Calculated properties

(110)-oriented tungsten with 3.5 × 10¹⁴ hydrogen atoms/cm² added to its bare surface, recoil ejection of WH from the surface, outward-normal kick to the whole WH group incl. shared ligands, 10 W-W and 2 H-W bonds to the surface, W 1.06 Å below the highest atom, 0.85 nm² cell, 0 K, single trajectory at 10.88 eV recoil by r2SCAN molecular dynamics -> off-normal flight angle at the point of W escape 21 degrees, parallel kinetic energy E<sub>∥</sub> of W on clearing the surface 0.05 eV, kinetic energy of the substrate when W clears the surface 0.42 eV, maximum atomic displacement in the slab as the W atom clears the surface 0.36 Å
pristine Si(100) in the p(2×2) buckled-dimer reconstruction after an uptake of 10.2 Cl atoms nm⁻², recoil ejection of Cl from the surface, 3.683 eV Cl recoil perpendicular to and away from the surface, outermost site, 1 Cl–Si surface bond, cell area 1.18 nm², 0 K, one run by r2SCAN molecular dynamics -> θ of ejected Cl<sub>3</sub>Si (from the normal, on clearing the surface) 36 degrees, in-plane COM kinetic energy of the outgoing Cl<sub>3</sub>Si as it escapes the surface 0.08 eV, kinetic part of the Cl<sub>3</sub>Si rovibrational energy at escape 0.54 eV, slab kinetic energy at the moment of Cl<sub>3</sub>Si escape 0.23 eV, greatest atomic displacement in the substrate at the instant the recoiling Cl<sub>3</sub>Si escapes 0.25 Å
aminated monoclinic HfO2(001), with 3.8 bridging NH2 and 3.8 bridging OH per nm², then modified (added HCl: 5.7 per nm²), recoil ejection of Cl from the surface, kick along the outward normal to the Cl atom, which has no covalent bonds to the surface and lies 0.08 Å below the highest atom, 1.06 nm² cell at 0 K, one trajectory after a recoil of 1.248 eV by r2SCAN molecular dynamics (remark: may be off, as the trajectory didn't conserve energy well) -> θ of ejected ClH(NH<sub>3</sub>) (from the normal, on clearing the surface) 26 degrees, in-plane COM kinetic energy of the outgoing ClH(NH<sub>3</sub>) as it escapes the surface 0.07 eV, kinetic part of the ClH(NH<sub>3</sub>) rovibrational energy at escape 0.12 eV, slab kinetic energy at the moment of ClH(NH<sub>3</sub>) escape 0.05 eV, greatest atomic displacement in the substrate at the instant the recoiling ClH(NH<sub>3</sub>) escapes 0.50 Å
fluorinated α-Al2O3(0001), with 15.3 bridging F per nm², then modified (O replaced by 2 F: 0.7 per nm²), recoil ejection of AlF from the surface, COM kick to AlF along the outward normal, E<sub>recoil</sub> = 17.78 eV, 3 Al-F bonds to slab, group's Al at depth 1.63 Å from topmost atom, A<sub>cell</sub> = 1.37 nm², T = 0 K, one run by r2SCAN molecular dynamics -> θ of ejected AlF<sub>2</sub> (from the normal, on clearing the surface) 9 degrees, in-plane COM kinetic energy of the outgoing AlF<sub>2</sub> as it escapes the surface 0.04 eV, kinetic part of the AlF<sub>2</sub> rovibrational energy at escape 3.61 eV, slab kinetic energy at the moment of AlF<sub>2</sub> escape 1.55 eV, greatest atomic displacement in the substrate at the instant the recoiling AlF<sub>2</sub> escapes 0.71 Å
OH-bearing amorphous SiO<sub>2</sub> in reconstructed form, with HCl added at 1.4 per nm², recoil ejection of SiCl(OH) from the surface, COM kick to SiCl(OH) along the outward normal, E<sub>recoil</sub> = 17.84 eV, 2 Si-O bonds to slab, group's Si at depth 2.65 Å from topmost atom, A<sub>cell</sub> = 1.45 nm², T = 0 K, one run by r2SCAN molecular dynamics (remark: may be off, as the trajectory didn't conserve energy well; a learned potential made the glass) -> θ of ejected SiClO(OH) (from the normal, on clearing the surface) 41 degrees, in-plane COM kinetic energy of the outgoing SiClO(OH) as it escapes the surface 0.27 eV, kinetic part of the SiClO(OH) rovibrational energy at escape 2.19 eV, slab kinetic energy at the moment of SiClO(OH) escape 4.65 eV, greatest atomic displacement in the substrate at the instant the recoiling SiClO(OH) escapes 2.04 Å